According to DFT-HSE06, Ge incorporated on the Si sublattice in β-silicon nitride (charge state q = 0) has a distance from Ge to N (the 4 nearest N) of 1.83 Å and a stretching force constant between Ge and N (the 4 nearest N) of 17.1 eV/Å².